DFT results

According to transition-state theory on r2SCAN+rVV10, the reaction O-H* + Ru(EtCp)2 → O-Ru(EtCp)* + EtCpH (Ru(EtCp)2 = bis(ethylcyclopentadienyl)ruthenium) at a full inhibitor layer of benzotriazole (bound by benzotriazole + OH* → C6H4N3* + H2O; 2.1 per nm²), less one molecule per cell, on a-SiO$_{2}$ with a surface OH coverage of 4.1 per nm² (surface cell area 1.45 nm², p = 10 Pa) (remark: not checked against measurements; one patch of a glass that a learned potential made; the reference layer relaxed to a lower form; the slab has a lower form; with estimated vibrations) has a common logarithm of the net per-site reaction rate in s⁻¹ at 150 °C, competition from other reactions ignored of -14.0, a common logarithm of the net per-site reaction rate in s⁻¹ at 250 °C, competition from other reactions ignored of -10.5 and a common logarithm of the net per-site reaction rate in s⁻¹ at 350 °C, competition from other reactions ignored of -8.2. At the rev-vdW-DF2//r2SCAN+rVV10 level, bis(ethylcyclopentadienyl)ruthenium adsorbed on a full inhibitor layer of butylsilane (bound by SiH3(nBu) → SiC4H10* + H2; 6.3 per nm²) on bare Ru(0001) (1.57 nm² cell) (remark: not checked against measurements; the reference layer relaxed to a lower form) shows a molecular adsorption energy (negative if bound) of -0.62 eV. According to transition-state theory on rev-vdW-DF2//r2SCAN+rVV10, the reaction Hf(NMe2)4 → Hf(NMe2)3* + NMe2* (Hf(NMe2)4 = tetrakis(dimethylamido)hafnium) at a full inhibitor layer of butanoic acid (bound by nPrCOOH → C4H7O2* + ½ H2; 6.1 per nm²) on clean Cu(111) surface (surface cell area 1.48 nm², p = 10 Pa) (remark: not checked against measurements; a lower path may exist; a structure isn't fully relaxed; from a constrained structure, not a true saddle; the final products' energy is unknown; the inhibitors move aside, over an unknown barrier; with estimated vibrations) has a common logarithm of the net per-site reaction rate in s⁻¹ at 150 °C, competition from other reactions ignored of -77.1, a common logarithm of the net per-site reaction rate in s⁻¹ at 250 °C, competition from other reactions ignored of -63.4 and a common logarithm of the net per-site reaction rate in s⁻¹ at 350 °C, competition from other reactions ignored of -54.1. According to transition-state theory on HSE06-D3(BJ)//r2SCAN+rVV10, the reaction HfCl4 → HfCl3* + Cl* at a full inhibitor layer of 1,2-ethanedithiol (bound by ethanedithiol + OH* → C2H5S2* + H2O; 3.3 per nm²), less one molecule per cell, on amorphous HfO2 with 6.7 OH per nm² (1.19 nm² cell, gas at 10 Pa) (remark: not checked against measurements; from a constrained structure, not a true saddle; one patch of a glass that a learned potential made; the inhibitors move aside, over an unknown barrier; the top may be a constrained point on the way into the layer; with estimated vibrations) has a log k (base 10, k in s⁻¹) for the surface reaction from the adsorbed state at 250 °C of 8.3. At the transition-state theory on rev-vdW-DF2//r2SCAN+rVV10 level, H2 adsorbed on wurtzite CoO(0001) with 5.7 bridging OH per nm² (a model of cobalt's native oxide), carrying the product of Ru(EtCp)2 → C14H17Ru* + H* (by C-H scission, and then H2O leaves to the gas, taking the surface's OH with it) (surface cell area 1.40 nm², p = 10 Pa) (remark: not checked against measurements; the precursor's own reaction is doubtful; this method nearly closes the oxide's gap) shows a log10 of the equilibrium site occupancy (fraction of sites) by the intact molecule at 250 °C, neglecting reactions of -7.4. According to rev-vdW-DF2//r2SCAN+rVV10, the reaction O-H* + SiHCl3 → O-SiHCl2* + HCl on a-Al$_{2}$O$_{3}$ with a surface OH coverage of 7.2 per nm² (1.11 nm² of surface per supercell) (remark: r2SCAN+rVV10 missed its lab check on barriers; a lower path may exist; an adduct forms first, over the path's highest saddle; one patch of a glass that a learned potential made; the slab has a lower form) has a transition-state energy of an earlier step on adsorption (relative to the separated reactants) of -0.30 eV. At the r2SCAN+rVV10 level, the reaction [CH2O3S]H* + RuO4 → [CH2O3S]ORuO2(OH)* at a full inhibitor layer of methanesulfonic acid (bound by MeSO3H → CH3SO3* + ½ H2; 5.6 per nm²) on clean TiN (100) facet (1.78 nm² of surface per supercell) (remark: an unconfirmed saddle; its electronic state is in doubt) shows a partial charge of the reacting C atom at the transition state from Bader analysis of -0.25 e and a partial charge of the reacting H atom at the transition state from Bader analysis of 0.51 e. According to optB88-vdW//r2SCAN+rVV10, MoCl5 adsorbed on a full inhibitor layer of phenol (bound by phenol → C6H5O* + ½ H2; 2.7 per nm²) on clean W(110) surface (1.48 nm² of surface per supercell) (remark: not checked against measurements) has a molecular adsorption energy (negative if bound) of -1.89 eV. At the transition-state theory on rev-vdW-DF2//r2SCAN+rVV10 level, the reaction [C4H9O3P]H* + MoF6 → [C4H9O3P]MoF5* + HF at a full inhibitor layer of butylphosphonic acid (bound by BuPO3H2 → PC4H10O3* + ½ H2; 5.9 per nm²) on clean Mo(110) surface (surface cell area 1.54 nm², p = 10 Pa) (remark: not checked against measurements; each molecule is taken to wait as the bound ion; from a constrained structure, not a true saddle; its electronic state is in doubt; the adsorbed precursor is ionized, so this holds only at about one per cell; the final products' energy is unknown; with estimated vibrations) shows a common logarithm of the net per-site reaction rate in s⁻¹ at 250 °C, competition from other reactions ignored of -34.4, a common logarithm of the net per-site reaction rate in s⁻¹ at 400 °C, competition from other reactions ignored of -26.3 and a common logarithm of the net per-site reaction rate in s⁻¹ at 550 °C, competition from other reactions ignored of -21.3. According to transition-state theory on ωB97M-V//r2SCAN+rVV10, the reaction O-H* + Ru(cymene)(chd) → O-Ru(cymene)(chd·H)* (Ru(cymene)(chd) = (1,3-cyclohexadiene)(p-cymene)ruthenium) on a-Ta$_{2}$O$_{5}$ with a surface OH coverage of 4.7 per nm² (surface cell area 1.27 nm², p = 10 Pa) (remark: r2SCAN+rVV10 missed its lab check on sticking probabilities; a lower path may exist; one patch of a glass that a learned potential made; the slab has a lower form) has an Arrhenius activation energy at 250 °C, relative to the adsorbed state of 0.97 eV, a log k (base 10, k in s⁻¹) for the surface reaction from the adsorbed state at 250 °C of 2.7 and a base-10 logarithm of the per-site forward rate in s⁻¹ at 250 °C, assuming no reverse reaction of 2.1.